Computed values

Task: estimate the HISS result for rhombohedral IrV3GeSi3 (#146).
Answer: computed band gap 0.00 eV

Task: estimate the r2SCAN result for trigonal Sn2Ge3C (#156) (under biaxial strain of +2.4% in the (10-10) plane) (remark: without LO-TO splitting).
Answer: top optical phonon 568 cm-1

Task: estimate the r²SCAN+D3(BJ) result for monoclinic As3PTe6 (#8).
Answer: mean distance from As to its 3 nearest neighbours 2.763 Å and mean distance from P to its 3 nearest neighbours 2.600 Å

Q: What does PET-MAD-S 1.6 (machine-learned potential) give for monoclinic Al6ZnSr2 (#12)?
A: The lowest optical phonon at the zone centre (negative if imaginary) is 67.89 cm⁻¹.